the gas-phase reaction Mo(CH2CHCH2)4 → Mo(CH2CHCH2)2(CH2CHCH) + CH3CHCH2
functional: transition-state theory on CCSD(T)//PBE0-D3(BJ) with Lindemann falloff
remark: the same calculation in ωB97M-V missed its lab check on main-group rates
log10 of the rate constant in s⁻¹ (300 °C, in 100 Pa of N2): -7.5

O out-diffusion at the Cu(110) surface, 1.8 O atoms/nm², from its most stable site 2.15 to 4.3 Å deep to that up to 2.15 Å deep
functional: RPBE + harmonic transition-state theory on rescaled rev-vdW-DF2 geometries and vibrations
log10 of the rate constant in s⁻¹ (200 °C): 9.0
log10 of the rate constant in s⁻¹ (300 °C): 9.7
log10 of the rate constant in s⁻¹ (400 °C): 10.2

a-SiCN:H with 39 at.% H (modeled as Si36N22C28H54), reaction Si-C + H2O → Si-OH + H-C of one molecule with one Si-C bond, at one 1.91 Å bond picked for a low transition state, with the attacked Si bonded to 1 N and 3 C, and the leaving C to 4 Si at angles of 99°, 102° and 108° to the bond
functional: transition-state theory on r2SCAN+rVV10
remark: not checked against measurements; the glass is a bond-switching model; other bonds change too; may be several orders of magnitude too high; the highest of 3 saddles; rough, as the saddle's unstable mode wasn't resolved; no tunnelling or back reaction
log10 of the rate constant in s⁻¹ (once the molecule is beside the bond, 25 °C): -6.4
log10 of the rate per bond in s⁻¹ (in equilibrium with the gas at 1 bar, 25 °C): -10.7

inward transport of nitrogen atoms at the (110)-oriented molybdenum surface, 1.8 N atoms/nm², from its most stable site up to 2.15 Å deep to that 2.15 to 4.3 Å deep
functional: rev-vdW-DF2 + harmonic transition-state theory
log10 of the rate constant in s⁻¹ (200 °C): -3.6
log10 of the rate constant in s⁻¹ (300 °C): -0.7
log10 of the rate constant in s⁻¹ (400 °C): 1.3

vitreous Ta3N5, reaction Ta-N + H2O → Ta-OH + H-N of one molecule with one Ta-N bond, at one 2.09 Å bond picked as typical, with the attacked Ta bonded to 5 N, and the leaving N to 4 Ta at angles of 97°, 99° and 148° to the bond
functional: transition-state theory on r2SCAN+rVV10
remark: not checked against measurements; a learned potential made the glass; other bonds change too; may be several orders of magnitude too high; the search is unsure in glasses with a metal; the attacked bond doesn't fully break; no tunnelling or back reaction
log10 of the rate constant in s⁻¹ (once the molecule is beside the bond, 25 °C): 0.7
log10 of the rate per bond in s⁻¹ (in equilibrium with the gas at 1 bar, 25 °C): 0.5

gas-phase reaction Pt(CH3)2(CO)2 → Pt(CO)2 + C2H6
functional: transition-state theory on CCSD(T)//PBE0-D3(BJ) with Lindemann falloff
remark: the same calculation in ωB97M-V missed its lab check on main-group rates
log10 of the rate constant in s⁻¹ (300 °C, in 100 Pa of N2): -5.2

SiOCN glass (H atomic fraction 11%, model stoichiometry Si40O40N18C10H14), reaction Si-C + HF → Si-F + H-C of one molecule with one Si-C bond, at one 1.98 Å bond picked for a low product, with the attacked Si bonded to 3 O and 1 C, and the leaving C to 2 H and 2 Si at angles of 101°, 102° and 140° to the bond
functional: transition-state theory on r2SCAN+rVV10
remark: not checked against measurements; the glass is a bond-switching model; may be several orders of magnitude too high; no tunnelling or back reaction
log10 of the rate constant in s⁻¹ (once the molecule is beside the bond, 25 °C): -8.4
log10 of the rate per bond in s⁻¹ (in equilibrium with the gas at 1 bar, 25 °C): -8.4

inward diffusion of O at the Si-terminated C54-TiSi2(111) surface, axes a < b < c, the most weakly bound atom of an adsorbed layer of 10.3 O atoms/nm² (7 per cell), with the others left on the surface, from its most stable site up to 2.15 Å deep to that 2.15 to 4.3 Å deep
functional: r2SCAN+rVV10 + harmonic transition-state theory on rescaled rev-vdW-DF2 geometries and vibrations
remark: not checked against measurements; the clean surface is partly reconstructed; metastable, as a structure with another adatom moved lies lower; rough, as the saddle is mainly a motion of other atoms
log10 of the rate constant in s⁻¹ (200 °C): -7.8
log10 of the rate constant in s⁻¹ (300 °C): -4.2
log10 of the rate constant in s⁻¹ (400 °C): -1.7